First-principles data

Ag1 B4 C4 Li3 (P2/m); PET-MAD-S 1.6 (machine-learned potential); volume 8.4 Å³/atom
As1 B1 Nb2 (P6_3/mmc); r2SCAN meta-GGA; density of states within about 0.2 eV of the Fermi level 0.287 states/eV per atom
Ba1 O6 Sn1 Sr1 Ti1 (F-43m), -4.5% biaxial (001) strain at constant perpendicular cell length; rigid-ion Morse (force field); energy relative to the unstrained cell 71.39 meV/atom; mean in-plane stress, positive in tension -22.10 GPa
C1 Hf1 N1 V1 (R3m), biaxially strained by -1.5% in the (0001) plane; DFT (PBEsol); strain normal to the (0001) plane 1.000 %